CaAl2Se4 (calcium aluminum selenide), (100) film, approximately 7 Å thick, indexed in the ordered unit cell, with Te on the outermost Se sites by r2SCAN -> VBM depth below vacuum 6.17 eV
Ba2Sr8Mg intermetallic (C2/m, monoclinic) by r2SCAN -> atomic volume 54.1 A^3/atom
TiTa2Ge6 (titanium tantalum germanide) (C222, orthorhombic) by r2SCAN -> density of electronic states g(E) within roughly 0.2 eV on either side of the Fermi level 0.273 states/eV per atom
NiPSe3 (C2/m), sheet, 1 layer by r2SCAN+rVV10 (remark: not the ground state) -> maximum atom-resolved spin moment 1.367 μ_B
Ti2Co intermetallic, (001) film, t_film ≈ 10 Å, surface ∥ parent {100}_cubic, outermost Ti → V by PBEsol+SOC -> magnetic moment per atom 0.83 μB/atom
Sn2AsTe (R3m), Ge substituting for As, 1 in 7 by r2SCAN -> a-axis lattice constant 4.136 angstrom, unit-cell edge length c 23.12 angstrom, ⟨dNN⟩ (dopant site, 6-fold coordination) 2.897 angstrom, relative change in volume per atom -1.793 %
PtZnIn (F-43m), (110) surface, 4.3 Å film by HSE06 (remark: doubtful: it includes the strain energy of another functional's geometry) -> specific surface energy 0.92 J/m²
SrY2Sn9 intermetallic (P4/mmm, tetragonal), Sc_Y, 1/4 substitution by PBEsol -> ΔE_sub 0.66 eV
ordered Mg0.4Zn0.6Te (I-4m2, tetragonal), (100) surface, 8.8 Å slab by HSE12 -> calculated minimum direct band gap 3.131 eV
NbRu3Ge2 (P4/mmm) by mBEEF (remark: doubtful: it includes the strain energy of another functional's geometry) -> formation energy per atom -0.35 eV/atom
cobalt monogermanide (CoGe) (Pnma, orthorhombic), (001) surface, 12.1 Å slab by r2SCAN -> average distance from each atom to its closest neighbor 2.314 angstrom, distance between the top and bottom atomic planes of the slab 11.02 angstrom, smallest interatomic separation 2.292 angstrom
ordered HfTe0.5S1.5 (P-3m1, trigonal) by rVV10 -> atomic volume 25.4 A^3/atom
MoTlOI4 (P1, triclinic), neutral V_I (site 2 of 2), 28-atom cell, μi = μi(pure element) by N12 (remark: not the ground state; doubtful: it includes the strain energy of another functional's geometry) -> E_form 1.14 eV
In2B2PAs3 (Cm, monoclinic), (010) surface, 7.5 Å slab by HSE12s (remark: doubtful: it includes the strain energy of another functional's geometry) -> specific surface energy 0.27 J/m²
Hf5TiN6 (hafnium titanium nitride) (P-6m2, hexagonal), Zr_Ti, 1/4 substitution by PBEsol -> ΔE_sub -0.37 eV
Mn6Rh5Pd intermetallic (Cmmm, orthorhombic) by PBEsol+DMFT -> largest persistent d-electron local moment in the paramagnet 3.807 μ_B, maximum short-time (τ = 0) d-shell moment 3.930 μ_B
Zr5NiSb3 (zirconium nickel antimonide) (P6_3/mcm, hexagonal) by LDA -> density of electronic states g(E) within roughly 0.4 eV on either side of the Fermi level 0.685 states/eV per atom
Hf6Zr2Mn (P-62m), neutral Hf-on-Zr antisite, 27-atom cell by LDA -> density of electronic states g(E) within roughly 0.4 eV on either side of the Fermi level 1.171 states/eV per atom
ordered ZnS0.5Te0.5 (R3m, rhombohedral), (11-20) surface, 4.0 Å slab by HSE06@PBE -> electron affinity 2.79 eV
ordered Ru2Ta0.5Nb1.5C3 (P1, triclinic) by PET-OMat-S (machine-learned potential) -> bulk modulus B 186 GPa
MnFeCo2Ni4 intermetallic (P4/mmm, tetragonal), Ag_Co (next to 4 Mn and 8 Ni), 1/8 substitution by r2SCAN (remark: doubtful: the run may have ended in a false, metastable or unconverged electronic or spin state) -> a-axis lattice constant 3.564 angstrom, unit-cell edge length c 7.113 angstrom, relative change in volume per atom 1.512 %
BaSb3 (barium antimonide) (C2/m, monoclinic), Sn_Sb (3-fold site), 1/24 substitution by PET-MAD-S 1.6 (machine-learned potential) -> ΔE_sub 0.11 eV
PtCu3 intermetallic (P6_3/mmc, hexagonal), (0001) surface, 8.4 Å slab by HSE06 -> calculated band-gap energy 0.00 eV; vs expt.: bulk PtCu3 (disordered fcc (A1), Fm-3m): band gap = 0 eV (metallic, no gap)
Mg2AlGaS5 (magnesium aluminum gallium sulfide) (C2/m, monoclinic) by HSE06+D3(BJ) -> calculated band-gap energy 2.59 eV
TiPdGe (titanium palladium germanide) (P-62m, hexagonal), Sb_Pd, 16.7% Sb-doped by vdW-DF-cx -> density of electronic states g(E) within roughly 0.4 eV on either side of the Fermi level 0.726 states/eV per atom
CaCuBi intermetallic (F-43m, cubic), (110) surface, 4.7 Å slab by optB88-vdW -> density of electronic states g(E) within roughly 0.2 eV on either side of the Fermi level 0.126 states/eV per atom
Cd4Zn2Se3Te3 (P3m1, trigonal), Bi_Cd (site 3 of 4), 1/12 substitution by HSE06 (remark: doubtful: it includes the strain energy of another functional's geometry) -> ΔE_sub 2.60 eV
Mn2CoZn intermetallic (P4mm, tetragonal), (110) surface, 4.0 Å slab by HISS -> density of electronic states g(E) within roughly 0.2 eV on either side of the Fermi level 0.313 states/eV per atom, spin polarisation of the electronic states near the Fermi level -26.18 %, maximum atom-resolved spin moment 4.044 μ_B
Ag3BiTe4 (silver bismuth telluride) (C2/m, monoclinic), Sb_Te (next to 4 Ag and 2 Bi), 1/12 substitution by r2SCAN -> density of electronic states g(E) within roughly 0.4 eV on either side of the Fermi level 0.419 states/eV per atom
Hf2TiInN (hafnium titanium indium nitride) (P4/mmm, tetragonal), neutral O_i, 30-atom cell, μi = μi(pure element) by MACE-MPA-0+D3(BJ) (machine-learned potential) -> E_form -4.00 eV
Mn3Ir5 intermetallic (Cmmm, orthorhombic) by PBEsol (remark: doubtful) -> density of electronic states g(E) within roughly 0.4 eV on either side of the Fermi level 0.824 states/eV per atom, spin polarisation of the electronic states near the Fermi level 30.67 %, maximum atom-resolved spin moment 2.539 μ_B
ZrNi2Si2 (zirconium nickel silicide) (I4/mmm, tetragonal), Nb_Zr, 1/5 substitution by optPBE-vdW -> density of electronic states g(E) within roughly 0.4 eV on either side of the Fermi level 0.610 states/eV per atom